DFT results

1. the gas-phase reaction ZnCl(OPh) → ZnCl + OPh: PBE0-D3(BJ) Zn-O distance to the leaving ligand in the reactant 1.768 Å, total Wiberg-Mayer bond order to the leaving ligand 0.42, relaxed force constant of the bond that breaks 337 N/m, Bader charge on the leaving ligand in the reactant -0.64 e, electronic dissociation energy to unrelaxed fragments 305 kJ/mol
2. the gas-phase reaction Zn(dmamp)2 → Zn(dmamp) + dmamp, dmamp: 1-dimethylamino-2-methyl-2-propoxo: PBE0-D3(BJ) Zn-O distance to the leaving ligand in the reactant 1.862 Å, Zn-N distance to the leaving ligand in the reactant 2.185 Å, total Wiberg-Mayer bond order to the leaving ligand 0.49, Bader charge on the leaving ligand in the reactant -0.62 e, electronic dissociation energy to unrelaxed fragments 438 kJ/mol